First-principles data

Task: estimate the ωB97M-V//ωB97X-D3(BJ) result for the gas-phase dissociative ionization e⁻ + PH2(NMe2) → PH(NMe2)⁺ + H + 2 e⁻ (remark: not checked against measurements).
Answer: thermochemical onset at 0 K 9.78 eV

Task: estimate the CCSD(T)//ωB97X-D3(BJ) result for the electron-induced cleavage of a free Pt(CO)2(NH3) molecule into neutral Pt(CO)2, the NH3⁺ fragment ion and 2 outgoing electrons (remark: not checked against measurements).
Answer: thermochemical onset at 0 K 10.53 eV

Q: What does PBE0-D3(BJ)//ωB97X-D3(BJ) give for the gas-phase dissociative ionization e⁻ + Ta(NtBu)(NMe2)2 → Ta(NtBu)(NMe2)⁺ + NMe2 + 2 e⁻ (remark: not checked against measurements)?
A: The thermochemical onset at 0 K is 9.80 eV.

Q: What does B2GP-PLYP-D3(BJ)//ωB97X-D3(BJ) give for the dissociative attachment process e + CClI → Cl⁻ + CI in the gas phase (remark: not checked against measurements)?
A: The thermochemical onset at 0 K is -0.19 eV.

Q: What does ωB97M-V//ωB97X-D3(BJ) give for the gas-phase dissociative ionization e⁻ + TiCp(NH2)3 → Ti(NH2)3⁺ + Cp + 2 e⁻ (remark: not checked against measurements)?
A: The thermochemical onset at 0 K is 9.64 eV.

Q: What does PBE0-D3(BJ)//ωB97X-D3(BJ) give for the TeCl + O⁺ + 2e⁻ channel in the electron ionization of gas-phase TeOCl (remark: not checked against measurements)?
A: The thermochemical onset at 0 K is 17.39 eV.

Task: estimate the CCSD(T)//ωB97X-D3(BJ) result for the gas-phase dissociative electron attachment e⁻ + BMe2(OSiH3) → BMe2 + SiH3O⁻ (remark: not checked against measurements).
Answer: thermochemical onset at 0 K 3.22 eV

Q: What does r²SCAN-D4//ωB97X-D3(BJ) give for the gas-phase dissociative electron attachment e⁻ + PH(NMe2) → P(NMe2)⁻ + H (remark: not checked against measurements)?
A: The thermochemical onset at 0 K is 2.50 eV.

Task: estimate the CCSD(T)//ωB97X-D3(BJ) result for the SiFI + Cl⁺ + 2e⁻ channel in the electron ionization of gas-phase SiFClI (remark: not checked against measurements).
Answer: thermochemical onset at 0 K 15.69 eV

Task: estimate the PBE0-D3(BJ)//ωB97X-D3(BJ) result for the gas-phase ion-pair formation e⁻ + Si(CH2Ph)F3 → SiF3⁻ + CH2Ph⁺ + e⁻ (remark: not checked against measurements).
Answer: thermochemical onset at 0 K 8.57 eV

Q: What does CCSD(T)//ωB97X-D3(BJ) give for the gas-phase dissociative ionization e⁻ + IrF(CO) → IrF⁺ + CO + 2 e⁻ (remark: not checked against measurements)?
A: The thermochemical onset at 0 K is 12.14 eV.

Task: estimate the PBE0-D3(BJ)//ωB97X-D3(BJ) result for the dissociative attachment process e + LaHCl2 → Cl⁻ + LaHCl in the gas phase (remark: not checked against measurements).
Answer: thermochemical onset at 0 K 1.73 eV

Task: estimate the PBE0-D3(BJ)//ωB97X-D3(BJ) result for the H2S + O⁺ + 2e⁻ channel in the electron ionization of gas-phase S(O)H2 (remark: not checked against measurements).
Answer: thermochemical onset at 0 K 16.62 eV

Task: estimate the r²SCAN-D4//ωB97X-D3(BJ) result for the gas-phase dissociative electron attachment e⁻ + InH2(OEt) → InH(OEt) + H⁻ (remark: not checked against measurements).
Answer: thermochemical onset at 0 K 2.12 eV

Task: estimate the CCSD(T)//ωB97X-D3(BJ) result for the dissociative attachment process e + PO(OH) → O⁻ + P(OH) in the gas phase (remark: not checked against measurements).
Answer: thermochemical onset at 0 K 5.69 eV

Task: estimate the B2GP-PLYP-D3(BJ)//ωB97X-D3(BJ) result for the gas-phase ion-pair formation e⁻ + Rh(PMe3) → Rh⁻ + PMe3⁺ + e⁻ (remark: not checked against measurements; an atom's spin-orbit lowering may be too small).
Answer: thermochemical onset at 0 K 9.14 eV

Q: What does ωB97M-V//ωB97X-D3(BJ) give for the gas-phase dissociative electron attachment e⁻ + SeMe(SiH3) → SeMe⁻ + SiH3 (remark: not checked against measurements)?
A: The thermochemical onset at 0 K is 1.45 eV.

Task: estimate the r²SCAN-D4//ωB97X-D3(BJ) result for the dissociative attachment process e + SnH3(SiH3) → H⁻ + SnH2(SiH3) in the gas phase (remark: not checked against measurements).
Answer: thermochemical onset at 0 K 2.35 eV

Q: What does ωB97M-V//ωB97X-D3(BJ) give for gas-phase Al(O2CH)⁺ production via e⁻ + Al(O2CH)2 → Al(O2CH)⁺ + O2CH + 2e⁻ (remark: not checked against measurements)?
A: The thermochemical onset at 0 K is 12.07 eV.

Q: What does B2GP-PLYP-D3(BJ)//ωB97X-D3(BJ) give for the gas-phase dissociative electron attachment e⁻ + AlMe(dmae) → Al(dmae) + CH3⁻ (dmae: 2-dimethylaminoethoxo) (remark: not checked against measurements)?
A: The thermochemical onset at 0 K is 1.83 eV.

Task: estimate the PBE0-D3(BJ)//ωB97X-D3(BJ) result for the PF2⁺ + H + 2e⁻ channel in electron ionization of gaseous PHF2 (remark: not checked against measurements).
Answer: thermochemical onset at 0 K 12.02 eV

Q: What does ωB97M-V//ωB97X-D3(BJ) give for the gas-phase ion-pair formation e⁻ + InMe2(SiMe3) → InMe2⁻ + SiMe3⁺ + e⁻ (remark: not checked against measurements)?
A: The thermochemical onset at 0 K is 7.53 eV.

Task: estimate the r²SCAN-D4//ωB97X-D3(BJ) result for the gas-phase dissociative electron attachment e⁻ + HfEtCl3 → HfCl3⁻ + C2H5 (remark: not checked against measurements).
Answer: thermochemical onset at 0 K 1.87 eV

Task: estimate the ωB97M-V//ωB97X-D3(BJ) result for the F-loss channel forming CHF2CF⁻ in DEA to gaseous CHF2CF2 (parent molecule: 1,1,2,2-tetrafluoroethyl radical) (remark: not checked against measurements).
Answer: thermochemical onset at 0 K 3.26 eV

Task: estimate the ωB97M-V//ωB97X-D3(BJ) result for the Ta(OH)2⁺ + O + 2e⁻ channel in electron ionization of gaseous TaO(OH)2 (remark: not checked against measurements; a ground state's spin is unsure).
Answer: thermochemical onset at 0 K 14.73 eV

Q: What does B2GP-PLYP-D3(BJ)//ωB97X-D3(BJ) give for the gas-phase dissociative ionization e⁻ + Ta(NtBu)(NEt2)2 → Ta(NtBu)(NEt2)⁺ (rearranged) + NEt2 + 2 e⁻ (remark: not checked against measurements)?
A: The thermochemical onset at 0 K is 9.65 eV.

Task: estimate the r²SCAN-D4//ωB97X-D3(BJ) result for the gas-phase dissociative electron attachment e⁻ + Ru(allyl)(cod) → Ru(cod)⁻ + allyl (cod: 1,5-cyclooctadiene) (remark: not checked against measurements).
Answer: thermochemical onset at 0 K 2.56 eV

Q: What does r²SCAN-D4//ωB97X-D3(BJ) give for the electron-induced cleavage of a free W(C2H4)(CO)4 molecule into neutral W(CO)4, the C2H4⁺ fragment ion and 2 outgoing electrons (remark: not checked against measurements)?
A: The thermochemical onset at 0 K is 11.96 eV.

Q: What does CCSD(T)//ωB97X-D3(BJ) give for the gas-phase dissociative electron attachment e⁻ + Mo(OMe) → Mo⁻ + OCH3 (remark: not checked against measurements)?
A: The thermochemical onset at 0 K is 2.36 eV.

Task: estimate the ωB97M-V//ωB97X-D3(BJ) result for the dissociative attachment process e + FCO → F⁻ + CO in the gas phase (remark: not checked against measurements).
Answer: thermochemical onset at 0 K -1.87 eV

Task: estimate the ωB97M-V//ωB97X-D3(BJ) result for the gas-phase dissociative ionization e⁻ + IF4 → IF3 + F⁺ + 2 e⁻ (remark: not checked against measurements).
Answer: thermochemical onset at 0 K 19.25 eV

Q: What does ωB97M-V//ωB97X-D3(BJ) give for the gas-phase ion-pair formation e⁻ + BH(OtBu) → B(OtBu)⁺ (as loosely held pieces) + H⁻ + e⁻ (remark: not checked against measurements)?
A: The thermochemical onset at 0 K is 9.67 eV.